Sc₃TiN₄ (Cmmm) by DFT-r2SCAN => bulk modulus K 234 GPa
Mo5C2 (C2/c) by DFT-PBEsol => bulk modulus K 304 GPa